First-principles data

| Crystal | Case | Theory | Remark | Result |
|---|---|---|---|---|
| short-circuited metal-insulator-metal stack (metal: Al(111), insulator: wurtzite Al0.67Sc0.33N(0001)) | 8 cation planes thick, ordered alloy with zigzag chains of the rarer cation, fcc Al strained to fit the film, abrupt single-domain model, with 1/3 H added for each outermost cation at its top interface, polarized away from the top interface, at the interface that the polarization points away from | r2SCAN+rVV10 | not checked against measurements; an electrode reconstructed | maximum height of the film's N atoms above its outermost cation plane 0.57 angstrom |
| Si(111), with one H on each top Si atom | ordered monolayer of the alkene C20H40 (Si-H* + R-CH=CH2 → Si-CH2CH2R*, R = octadecyl), 3.91 molecules per nm², 2 per cell | r2SCAN+rVV10 on rev-vdW-DF2 geometries | not checked against measurements | energy of reaction per attached molecule starting from the unfunctionalised substrate and the gas (negative if downhill) -2.99 eV |
| dissociative attachment of a free electron to an isolated CoBr molecule to form Co⁻ and Br | - | r2SCAN-D4//ωB97X-D3(BJ) | not checked against measurements; the double hybrid and the other functionals disagree | 0 K thermochemical limit for the reaction 2.55 eV |
| the gas-phase reaction SiMe3Cl + H2O → SiMe2Cl(OH) + CH4 | - | transition-state theory on PBE0-D3(BJ) | not checked against measurements; the barrier from the reactants' complex may be much higher | lg(k′/s⁻¹) at 200 °C and 100 Pa coreactant partial pressure, pseudo-first-order -16.9; lg(k′/s⁻¹) at 300 °C and 100 Pa coreactant partial pressure, pseudo-first-order -13.5; lg(k′/s⁻¹) at 400 °C and 100 Pa coreactant partial pressure, pseudo-first-order -11.1 |
| TaCl5 adsorbed on OH-terminated 4H-SiC(0001), with one OH on each top Si atom | molecular adsorbate, areal density 1.02 nm⁻² | rev-vdW-DF2//r2SCAN+rVV10 | not checked against measurements; an idealized termination | adsorption energy (negative if bound) -0.37 eV |
| a-SiO2 with a surface OH coverage of 4.1 per nm² | reaction [C5H7O2]* + MoO2Cl2 → Cl* + [C5H7O2]MoO2Cl* at a full inhibitor layer of acetylacetone (enol) (bound by Hacac → C5H7O2* + H*; 0.7 per nm²), A = 1.45 nm² per cell | ωB97M-V//r2SCAN+rVV10 | not checked against measurements; one patch of a glass that a learned potential made; the slab has a lower form | apparent barrier (transition state vs. separated reactants) 0.49 eV; reaction barrier from the adsorbed state 1.43 eV; energy of the adsorbed products relative to the separated reactants 0.47 eV |
| O-precovered Ru(0001) (0.25 ML, hcp sites, 2×2) | N atom (bonded to 2 C and Si) of intact adsorbed SiH3(NiPr2), surface coverage 0.99 nm⁻² | r2SCAN on r2SCAN+rVV10 geometries | at best metastable, as a reacted form is lower | N Bader charge (ground state) -1.54 e |
| gaseous Ni(CO)2(SMe2) | name: dicarbonyl(dimethyl sulfide)nickel | ωB97M-V//ωB97X-D3(BJ) | not checked against measurements; the double hybrid and the other functionals disagree | IE_v 7.17 eV; ionization energy (adiabatic) 6.54 eV |